Relaxed structures from a DFT study of P on Ga's site at the Ga core of the 90° Shockley partial in GaAs (F-43m)

They can include metastable forms and reference structures, such as a clean host or a free molecule. Learned potentials proposed many of the starting structures, and made any amorphous part.

The defect in the dipole's cell (As288Ga287P), relaxed in r2SCAN:
576
Lattice="19.6274 -19.6999 0.0151 21.968 19.6999 -0.0305 0 0 16.0337" pbc="T T T"
Ga 22.715 -15.989 0.012
As 22.618 -13.533 0.009
Ga 17.994 -12.71 0.01
Ga 24.897 -12.669 0.004
As 10.978 -10.26 0.015
As 17.966 -10.246 0.009
As 24.876 -10.229 0.005
Ga 20.287 -9.432 0.01
As 20.328 -6.973 0.013
As 27.204 -6.981 0.009
Ga 15.696 -6.158 0.006
Ga 29.513 -6.194 0.025
Ga 8.592 -6.127 0.012
Ga 22.649 -6.147 0.014
As 8.49 -3.665 0.015
As 15.832 -3.689 0.008
As 22.777 -3.689 0.018
As 29.563 -3.745 0.022
Ga 3.808 -2.867 0.011
Ga 18.204 -2.876 0.015
Ga 25.109 -2.86 0.022
As 18.567 -0.43 0.018
Ga 1.108 0.418 0.019
Ga 20.901 0.425 0.017
As 35.442 2.813 -0.014
As 14.352 2.942 0.016
As 21.162 2.874 0.012
Ga 16.692 3.724 0.015
Ga 23.503 3.706 0.016
As 30.603 6.102 0.011
As 16.69 6.159 0.01
As 23.593 6.162 0.008
Ga 32.94 6.946 -0.01
Ga 19.002 6.977 0.004
Ga 25.928 6.97 0.011
As 12.133 9.414 -0.005
As 19.017 9.424 0
As 25.951 9.434 0
Ga 14.439 10.187 0.007
Ga 21.319 10.259 -0.006
Ga 28.277 10.254 0.005
As 14.418 12.611 0.026
As 21.279 12.713 -0.016
As 28.245 12.722 -0.01
Ga 23.582 13.541 -0.016
As 23.474 15.997 -0.028
As 3.453 -0.415 0.08
Ga 7.94 0.418 0.067
Ga 30.6 3.614 0.053
Ga 31.882 -3.03 0.152
P 13.942 0.643 0.245
As 32.447 -0.64 0.56
Ga 11.473 0.622 1.415
As 34.711 -0.628 1.73
As 12.206 -3.592 1.849
Ga 12.165 -6.086 1.942
Ga 14.62 -2.833 1.947
As 10.96 2.965 1.891
As 16.977 -16.821 2.005
Ga 19.276 -15.984 2.013
As 19.166 -13.529 2.012
As 26.039 -13.497 1.994
Ga 14.468 -12.75 2.012
Ga 21.47 -12.707 2.012
As 14.466 -10.264 2.008
As 21.44 -10.252 2.012
As 28.303 -10.247 1.996
Ga 30.61 -9.489 2.011
Ga 9.814 -9.406 2.025
Ga 16.797 -9.435 2.017
Ga 23.743 -9.418 2.014
As 30.601 -7.067 2.025
As 16.841 -6.96 2.023
As 23.78 -6.968 2.016
As 9.818 -6.908 2.013
Ga 19.183 -6.154 2.019
Ga 26.089 -6.147 2.016
As 5.023 -3.67 2.024
As 19.316 -3.692 2.029
As 26.204 -3.695 2.025
Ga 35.124 -3.038 1.971
Ga 21.664 -2.856 2.022
As 22.002 -0.411 2.018
As 28.857 -0.446 2.03
As 15.173 -0.34 1.989
Ga 24.386 0.416 1.998
Ga 39.276 0.424 1.964
Ga 17.526 0.461 2.002
As 4.235 2.877 2.001
As 17.744 2.894 2.031
As 24.658 2.868 2.009
Ga 34.152 3.568 1.99
Ga 20.062 3.716 2.018
Ga 27.042 3.651 2.029
Ga 6.482 3.766 1.969
Ga 13.212 3.808 2.026
As 27.097 6.128 2.008
As 34.106 6.073 1.986
As 13.277 6.222 1.994
As 20.137 6.164 2.01
Ga 29.446 6.929 2.033
Ga 8.691 7.028 1.951
Ga 15.582 6.985 2.019
Ga 22.452 6.991 2.009
As 15.582 9.413 2.019
As 22.477 9.447 2.001
As 29.462 9.422 2.008
Ga 17.873 10.24 2.003
Ga 24.793 10.271 2.001
As 17.832 12.684 1.993
As 24.762 12.732 1.992
Ga 20.116 13.523 1.987
Ga 27.079 13.566 1.997
As 20.007 15.974 1.97
Ga 22.283 16.816 1.973
As 21.966 19.273 1.98
Ga 32.907 -6.341 2.064
As 32.903 -3.94 2.134
Ga 28.527 -2.895 2.05
Ga 7.337 -2.793 2.06
Ga 4.649 0.429 2.063
As 31.725 2.792 2.089
As 7.044 -0.336 2.197
Ga 31.188 0.389 2.334
As 11.78 -0.39 3.658
Ga 11.16 -2.797 3.917
As 38.096 -0.433 3.911
Ga 35.701 0.391 3.853
As 9.845 6.242 3.942
As 20.436 -16.82 4.015
Ga 22.723 -15.986 4.022
As 15.672 -13.549 4.011
As 22.616 -13.535 4.017
Ga 17.99 -12.718 4.015
Ga 24.904 -12.703 4.014
As 10.98 -10.269 4.022
As 17.968 -10.255 4.016
As 24.869 -10.259 4.015
Ga 13.3 -9.399 4.003
Ga 20.288 -9.435 4.016
Ga 27.163 -9.446 4.006
As 20.331 -6.977 4.019
As 27.172 -7.015 4.021
As 13.317 -6.902 3.983
Ga 29.471 -6.244 4.026
Ga 15.663 -6.092 4.005
Ga 22.649 -6.144 4.02
Ga 8.666 -6.018 4.026
As 36.239 -3.771 4.009
As 22.779 -3.691 4.022
As 15.754 -3.598 4.012
As 8.684 -3.502 4.03
Ga 3.782 -2.876 4.016
Ga 25.106 -2.859 4.034
Ga 18.155 -2.849 4.015
As 3.45 -0.419 4.015
As 25.43 -0.418 4.029
Ga 1.127 0.424 3.992
Ga 20.849 0.423 4.018
As 35.407 2.841 3.981
As 14.302 2.896 3.996
As 21.165 2.871 4.017
As 7.569 2.998 3.994
Ga 16.606 3.708 4.03
Ga 23.511 3.697 4.015
Ga 37.737 3.686 3.972
Ga 9.84 3.819 3.965
As 16.69 6.15 4.021
As 23.603 6.161 4.007
Ga 32.938 6.931 4
Ga 12.138 7.014 4.007
Ga 18.996 6.971 4.015
Ga 25.939 6.981 4.007
As 12.133 9.438 4.007
As 19.015 9.418 4.005
As 25.972 9.454 4
Ga 14.442 10.198 4.034
Ga 21.315 10.254 4.005
Ga 28.303 10.29 4.005
As 21.273 12.707 3.993
As 28.303 12.779 3.995
Ga 16.685 13.484 4.003
Ga 23.573 13.533 3.992
As 23.457 15.987 3.981
Ga 18.851 16.816 3.968
As 29.52 -3.833 4.052
Ga 31.802 -3.024 4.11
As 18.473 -0.403 4.062
Ga 27.804 0.341 4.119
Ga 14.04 0.452 4.063
As 28.169 2.811 4.053
Ga 30.578 3.583 4.112
As 30.602 6.082 4.059
As 14.421 12.619 4.058
Ga 8.06 0.609 4.289
As 31.447 -0.687 4.435
Ga 10.294 0.613 5.33
As 34.858 -0.479 5.934
Ga 39.255 0.413 5.928
As 10.947 2.924 5.917
As 16.955 -16.828 6.011
Ga 19.262 -15.994 6.018
As 19.157 -13.535 6.023
As 26.042 -13.495 6.028
Ga 14.496 -12.716 6.014
Ga 21.463 -12.714 6.023
As 21.431 -10.257 6.024
As 14.477 -10.241 6.004
As 28.311 -10.249 6.005
Ga 30.612 -9.467 6.027
Ga 9.813 -9.407 6.026
Ga 16.802 -9.415 6.01
Ga 23.734 -9.424 6.017
As 23.766 -6.975 6.026
As 30.606 -7.043 6.033
As 9.822 -6.91 6.026
As 16.837 -6.944 6.002
Ga 26.073 -6.154 6.025
Ga 12.163 -6.065 6.007
Ga 19.177 -6.149 6.014
As 4.998 -3.702 6.01
As 19.3 -3.692 6.012
As 26.178 -3.714 6.041
As 12.218 -3.57 6.009
Ga 21.644 -2.864 6.015
Ga 35.088 -2.939 6.003
Ga 7.297 -2.813 6.018
Ga 28.465 -2.831 6.021
As 21.946 -0.416 6.014
Ga 24.282 0.423 6.008
As 4.23 2.882 6.013
As 17.708 2.866 6.027
As 24.63 2.871 6.024
Ga 13.227 3.737 6.007
Ga 20.032 3.692 6.017
Ga 27.002 3.687 6.03
Ga 34.208 3.659 6.023
Ga 6.489 3.767 6.024
As 20.133 6.149 6.016
As 34.147 6.132 6.003
As 13.261 6.175 6.001
As 27.079 6.154 6.019
Ga 8.704 7.017 5.969
Ga 15.562 6.971 6.027
Ga 22.449 6.976 6.011
Ga 29.426 6.954 6.037
As 15.58 9.404 6.035
As 22.474 9.433 6.005
As 29.456 9.438 6.016
Ga 17.874 10.229 6.01
Ga 24.79 10.255 6.003
As 17.84 12.67 5.998
As 24.752 12.715 5.994
Ga 20.117 13.532 5.995
Ga 27.066 13.542 5.993
As 20.01 15.987 5.978
Ga 22.289 16.827 5.984
As 21.987 19.287 5.966
Ga 32.903 -6.273 6.075
As 32.875 -3.852 6.122
Ga 14.622 -2.781 6.061
As 28.989 -0.468 6.075
As 6.751 -0.401 6.093
Ga 4.469 0.42 6.053
Ga 17.32 0.428 6.08
As 31.892 2.774 6.116
As 14.928 -0.331 6.194
Ga 32.567 0.369 6.268
As 10.197 -0.392 7.631
Ga 10.801 -2.782 7.914
Ga 27.653 0.355 7.899
Ga 35.955 0.384 7.898
Ga 9.861 3.782 7.932
As 20.429 -16.822 8.023
Ga 22.715 -15.989 8.026
As 15.675 -13.534 8.023
As 22.62 -13.533 8.025
Ga 17.989 -12.703 8.026
Ga 24.9 -12.67 8.02
As 10.973 -10.268 8.033
As 17.956 -10.237 8.024
As 24.877 -10.23 8.021
Ga 13.302 -9.428 8.011
Ga 20.278 -9.43 8.025
Ga 27.18 -9.424 8.009
As 20.307 -6.972 8.028
As 27.202 -6.985 8.023
As 13.344 -6.948 7.99
Ga 22.626 -6.151 8.027
Ga 29.507 -6.193 8.037
Ga 8.59 -6.125 8.031
Ga 15.688 -6.139 8.02
As 29.547 -3.75 8.028
As 36.237 -3.794 7.989
As 8.497 -3.666 8.032
As 15.815 -3.677 8.019
As 22.733 -3.699 8.033
Ga 3.81 -2.866 8.027
Ga 18.179 -2.87 8.025
Ga 25.051 -2.863 8.021
As 18.517 -0.427 8.024
As 25.303 -0.421 8.043
As 38.252 -0.439 7.977
Ga 1.116 0.419 8.035
Ga 20.843 0.422 8.014
As 28.132 2.812 8.026
As 35.442 2.818 8.007
As 7.624 2.884 8
As 21.148 2.868 8.025
As 14.371 3.003 8.022
Ga 23.488 3.7 8.024
Ga 37.746 3.705 7.998
Ga 16.653 3.762 8.027
As 30.591 6.066 8.03
As 9.841 6.212 7.964
As 16.72 6.19 8.026
As 23.59 6.158 8.021
Ga 32.923 6.932 8.005
Ga 12.134 6.997 8
Ga 19.017 6.997 8.019
Ga 25.922 6.973 8.024
As 12.135 9.42 8.005
As 19.03 9.439 8.016
As 25.949 9.435 8.015
Ga 14.433 10.214 8.038
Ga 21.329 10.266 8.009
Ga 28.275 10.252 8.021
As 21.285 12.719 7.999
As 28.245 12.72 8.006
Ga 16.69 13.47 7.998
Ga 23.586 13.543 7.999
As 23.478 15.998 7.988
Ga 18.855 16.797 7.989
As 3.458 -0.414 8.093
Ga 7.907 0.406 8.071
Ga 30.545 3.558 8.07
As 14.408 12.645 8.066
Ga 31.851 -3.015 8.175
Ga 13.884 0.629 8.302
As 32.369 -0.624 8.607
Ga 11.636 0.616 9.31
As 34.676 -0.607 9.728
As 12.228 -3.573 9.869
As 10.966 2.932 9.912
As 16.984 -16.818 10.02
Ga 19.281 -15.981 10.029
As 19.166 -13.526 10.026
As 26.043 -13.501 10.009
Ga 14.459 -12.756 10.027
Ga 21.469 -12.708 10.027
As 14.458 -10.267 10.023
As 21.434 -10.254 10.026
As 28.306 -10.252 10.009
Ga 30.619 -9.507 10.027
Ga 9.812 -9.403 10.04
Ga 16.787 -9.428 10.035
Ga 23.737 -9.425 10.027
As 30.609 -7.085 10.027
As 16.822 -6.951 10.046
As 23.764 -6.976 10.027
As 9.822 -6.906 10.029
Ga 19.163 -6.154 10.038
Ga 26.072 -6.162 10.023
Ga 12.166 -6.061 9.959
As 5.025 -3.672 10.039
As 19.281 -3.693 10.049
As 26.157 -3.712 10.021
Ga 35.099 -3.015 9.995
Ga 21.623 -2.862 10.04
Ga 28.467 -2.915 10.026
Ga 14.661 -2.81 10.004
As 28.693 -0.458 9.959
Ga 24.218 0.433 10.031
Ga 39.304 0.43 9.987
As 4.233 2.875 10.015
As 17.726 2.868 10.027
As 24.623 2.872 10.033
Ga 34.138 3.552 10.005
Ga 20.035 3.701 10.032
Ga 27.007 3.674 10.029
Ga 6.481 3.761 9.976
Ga 13.202 3.833 9.98
As 27.081 6.144 10.032
As 34.092 6.061 10.001
As 13.274 6.243 10.023
As 20.137 6.154 10.023
Ga 29.437 6.924 10.041
Ga 8.698 7.023 9.962
Ga 15.58 6.991 10.025
Ga 22.449 6.987 10.024
As 15.587 9.419 10.035
As 22.478 9.444 10.016
As 29.461 9.42 10.023
Ga 17.878 10.243 10.02
Ga 24.793 10.271 10.017
As 17.839 12.686 10.011
As 24.763 12.732 10.008
Ga 20.123 13.523 10.005
Ga 27.079 13.566 10.012
As 20.017 15.973 9.99
Ga 22.292 16.816 9.991
As 21.988 19.274 10.004
Ga 32.893 -6.294 10.11
Ga 7.339 -2.796 10.076
As 15.204 -0.402 10.108
As 21.883 -0.411 10.055
Ga 4.648 0.428 10.081
Ga 17.493 0.418 10.055
As 31.691 2.744 10.118
As 32.853 -3.869 10.2
As 7.034 -0.341 10.213
Ga 30.971 0.362 10.355
As 11.743 -0.367 11.645
Ga 35.711 0.399 11.84
Ga 11.168 -2.763 11.924
As 38.102 -0.432 11.917
Ga 9.84 3.816 11.928
As 20.439 -16.821 12.032
Ga 22.726 -15.99 12.038
As 15.672 -13.547 12.025
As 22.615 -13.54 12.032
Ga 17.991 -12.718 12.029
Ga 24.902 -12.713 12.026
As 10.976 -10.271 12.037
As 17.965 -10.255 12.03
As 24.862 -10.27 12.029
Ga 27.157 -9.468 12.018
Ga 13.297 -9.401 12.02
Ga 20.285 -9.439 12.031
As 20.322 -6.981 12.033
As 27.156 -7.04 12.027
As 13.314 -6.905 11.999
Ga 29.468 -6.328 12.028
Ga 22.639 -6.152 12.032
Ga 8.667 -6.013 12.038
As 29.45 -3.919 12.014
As 36.239 -3.767 12.015
As 22.755 -3.698 12.033
As 8.691 -3.5 12.045
Ga 3.788 -2.876 12.031
Ga 25.076 -2.873 12.027
As 3.466 -0.418 12.044
As 25.329 -0.421 12.024
Ga 1.143 0.424 12.018
Ga 27.646 0.383 11.959
As 35.415 2.845 11.99
As 14.293 2.881 11.97
As 21.156 2.874 12.038
As 7.565 2.999 12.008
Ga 16.595 3.694 12.014
Ga 23.496 3.711 12.034
Ga 37.746 3.692 11.984
As 16.691 6.138 12.025
As 9.842 6.239 11.961
As 23.598 6.171 12.031
Ga 32.935 6.929 12.015
Ga 12.139 7.002 12.031
Ga 18.995 6.965 12.023
Ga 25.932 6.993 12.029
As 12.135 9.428 12.037
As 19.018 9.413 12.019
As 25.97 9.462 12.021
Ga 14.442 10.192 12.045
Ga 21.317 10.25 12.02
Ga 28.303 10.294 12.018
As 21.278 12.704 12.01
As 28.304 12.781 12.01
Ga 16.69 13.485 12.018
Ga 23.577 13.532 12.009
As 23.464 15.986 11.998
Ga 18.855 16.816 11.98
Ga 15.661 -6.101 12.055
As 15.751 -3.613 12.074
Ga 18.147 -2.856 12.057
As 18.481 -0.41 12.115
Ga 14.009 0.433 12.07
Ga 20.832 0.428 12.089
As 28.143 2.818 12.052
Ga 30.57 3.587 12.122
As 30.593 6.083 12.073
As 14.427 12.615 12.07
Ga 31.668 -3.05 12.204
Ga 8.045 0.61 12.301
As 31.144 -0.646 12.691
Ga 10.291 0.618 13.307
As 28.882 -0.618 13.813
As 34.812 -0.478 13.892
Ga 39.253 0.415 13.938
As 10.913 2.926 13.917
As 16.958 -16.827 14.024
Ga 19.265 -15.996 14.033
As 19.156 -13.538 14.037
As 26.039 -13.497 14.046
Ga 14.502 -12.713 14.031
Ga 21.462 -12.718 14.038
As 21.429 -10.262 14.038
As 28.307 -10.252 14.023
As 14.481 -10.241 14.02
Ga 30.611 -9.479 14.049
Ga 9.814 -9.408 14.041
Ga 16.809 -9.427 14.033
Ga 23.731 -9.435 14.032
As 16.85 -6.961 14.031
As 23.758 -6.988 14.038
As 9.819 -6.912 14.041
Ga 19.188 -6.156 14.039
Ga 26.066 -6.191 14.037
Ga 12.162 -6.08 14.023
As 4.999 -3.702 14.028
As 19.318 -3.698 14.038
As 26.134 -3.747 14.041
As 12.195 -3.583 14.024
Ga 28.442 -3.02 14.011
Ga 21.663 -2.864 14.046
Ga 35.081 -2.941 13.999
Ga 7.299 -2.818 14.026
As 4.232 2.881 14.033
As 17.718 2.885 14.028
As 24.629 2.881 14.042
Ga 13.194 3.688 13.958
Ga 20.049 3.706 14.038
Ga 26.994 3.688 14.034
Ga 34.23 3.67 14.034
Ga 6.489 3.766 14.035
As 13.266 6.136 14.035
As 34.152 6.14 14.017
As 20.13 6.156 14.033
As 27.081 6.155 14.036
Ga 15.563 6.948 14.026
Ga 8.699 7.016 13.979
Ga 22.448 6.983 14.034
As 15.581 9.381 14.041
As 22.473 9.438 14.026
As 29.455 9.444 14.03
Ga 17.873 10.218 14.021
Ga 24.79 10.26 14.025
As 17.843 12.662 14.01
As 24.753 12.718 14.014
Ga 20.12 13.526 14.009
Ga 27.068 13.543 14.009
As 20.014 15.983 13.989
Ga 22.292 16.825 13.998
As 21.985 19.285 13.98
As 30.605 -7.054 14.055
Ga 32.904 -6.295 14.08
As 32.872 -3.869 14.129
Ga 14.585 -2.821 14.123
As 6.774 -0.402 14.131
As 21.987 -0.417 14.056
Ga 4.484 0.42 14.086
Ga 24.317 0.433 14.053
Ga 17.388 0.461 14.128
As 31.908 2.804 14.126
Ga 29.426 6.964 14.051
As 14.944 -0.306 14.269
Ga 32.558 0.405 14.36
As 10.262 -0.392 15.634
Ga 10.797 -2.803 15.934
Ga 35.92 0.366 15.892
Ga 9.85 3.799 15.926
As 20.428 -16.822 16.042
As 15.677 -13.537 16.039
Ga 13.31 -9.432 16.029
Ga 27.18 -9.423 16.028
As 13.349 -6.953 16.006
As 36.241 -3.798 15.985
As 25.518 -0.42 15.992
As 38.23 -0.44 15.973
Ga 27.928 0.399 16
As 28.196 2.849 16.014
As 7.624 2.888 16.022
Ga 37.747 3.7 16.012
As 9.834 6.221 15.983
Ga 12.13 6.989 16.015
Ga 16.691 13.463 16.006
Ga 18.857 16.797 15.993
